{"formula": "cyclo[CH(O)CHCH2CHCHCH]* + O* → cyclo[CH(O)CHCHCHCHCH]* + OH* on Ir(111)", "xc": "RPBE//rev-vdW-DF2", "activation barrier with respect to the separately adsorbed reactants [eV]": 1.62}
{"formula": "step in which adsorbed NH3 and adsorbed Cl react to give adsorbed NH2 and adsorbed HCl on Al/Sc-terminated Al3Sc(111)", "xc": "optB88-vdW//rev-vdW-DF2", "remark": "the same calculation in rev-vdW-DF2 missed its lab check", "activation barrier with respect to the separately adsorbed reactants [eV]": 1.52}
{"formula": "NH3* + O* → NH2* + OH* on the Si-terminated IrSi(011) surface (b < a < c)", "xc": "optB88-vdW//rev-vdW-DF2", "remark": "the same calculation in rev-vdW-DF2 missed its lab check; a lower minimum lies just before the saddle; the saddle is mainly another motion than the bond's breaking; the top lies below the separated reactants or products", "activation barrier with respect to the separately adsorbed reactants [eV]": -0.32}
{"formula": "the reaction TiBr4* + SiCl3* → TiBr3* + SiBrCl3* on Si/Ti-terminated C54-TiSi2(131) (axes a < b < c)", "xc": "rev-vdW-DF2", "remark": "this method missed its lab check; close to its periodic image, so may depend on the cell's size; further bonds break past the saddle; the top lies below the separated reactants or products", "activation barrier with respect to the separately adsorbed reactants [eV]": 1.43}
{"formula": "step N2H4* + F* → NH2NH* + HF* on Mo(110) with a preadsorbed F coverage of 7.1 nm⁻²", "case": "lateral cell area: 1.12 nm²", "xc": "RPBE//rev-vdW-DF2", "remark": "the layer rearranges into a higher form than its reference, and a lower one may exist", "activation barrier with respect to the separately adsorbed reactants [eV]": 0.84, "ΔETS relative to the clean surface (gas-phase reference for both) [eV]": 0.54}
{"formula": "surface reaction Ta(C2H5)Cl4_ads + H_ads → TaCl4_ads + C2H6_ads on Al-terminated Al3Ta(110)", "xc": "rev-vdW-DF2", "remark": "this method missed its lab check; a lower minimum lies just before the saddle", "activation barrier with respect to the separately adsorbed reactants [eV]": 0.25}
{"formula": "the reaction RhCl(PF3)2* + AlH2* → Rh(PF3)2* + AlH2Cl* on Rh(111)", "xc": "rev-vdW-DF2", "remark": "this method missed its lab check; a bond is so stretched that an adsorbate may be little more than its pieces", "activation barrier with respect to the separately adsorbed reactants [eV]": 0.19}
{"formula": "cyclo[C(CHCH3)CHCHCHCH]* + O* → cyclo[C(CHCH2)CHCHCHCH]* + OH* on Co(0001)", "xc": "rev-vdW-DF2", "remark": "this method missed its lab check", "activation barrier with respect to the separately adsorbed reactants [eV]": 0.99}
{"formula": "reaction Ni(tmeda)Cl* + AlH(CH3)2Cl* → NiH(tmeda)Cl* + Al(CH3)2Cl* on Al/Ni-terminated NiAl(110)", "case": "tmeda: tetramethylethylenediamine", "xc": "rev-vdW-DF2", "remark": "this method missed its lab check; an earlier saddle may be higher; further bonds break past the saddle; the top lies below the separated reactants or products", "activation barrier with respect to the separately adsorbed reactants [eV]": -0.14}
{"formula": "reaction AlF* + H* → Al* + HF* on Al-terminated γ-TiAl(110)", "xc": "rev-vdW-DF2", "remark": "this method missed its lab check; the saddle has no imaginary mode on a rigid slab", "activation barrier with respect to the separately adsorbed reactants [eV]": 2.67}
{"formula": "reaction Ru(CH2CHCHCH2)(PhEt)* + O* → Ru(CH2CHCHCH)(PhEt)* + OH* on Ru(0001)", "case": "PhEt: ethylbenzene", "xc": "RPBE//rev-vdW-DF2", "activation barrier with respect to the separately adsorbed reactants [eV]": 1.88}
{"formula": "surface reaction C5H5* + O* → cyclo[CCHCHCHCH]* + OH* over W(110)", "xc": "r²SCAN+rVV10//rev-vdW-DF2", "remark": "the same calculation in rev-vdW-DF2 missed its lab check", "activation barrier with respect to the separately adsorbed reactants [eV]": 1.54}
{"formula": "the reaction Co(C2H5)Cl* + H* → CoCl* + C2H6* on Al/Co-terminated CoAl(110)", "xc": "RPBE//rev-vdW-DF2", "remark": "the program warned about an electronic state; only an estimate, as no saddle converged", "activation barrier with respect to the separately adsorbed reactants [eV]": 0.17}
{"formula": "reaction NiCl2* + Si* → NiCl* + SiCl* on Ni/Si-terminated NiSi(111)", "xc": "rev-vdW-DF2", "remark": "this method missed its lab check", "activation barrier with respect to the separately adsorbed reactants [eV]": 0.55}
{"formula": "the reaction Si2H6* + Cl* → SiH3SiH2* + HCl* on Ni-terminated δ-Ni2Si(100) (axes b < a < c)", "xc": "rev-vdW-DF2", "remark": "this method missed its lab check", "activation barrier with respect to the separately adsorbed reactants [eV]": 1.28}
{"formula": "the reaction SiH4* + F* → SiH3* + HF* on Si-terminated NbSi2(10-12)", "xc": "r²SCAN+rVV10//rev-vdW-DF2", "remark": "the same calculation in rev-vdW-DF2 missed its lab check", "activation barrier with respect to the separately adsorbed reactants [eV]": 1.75}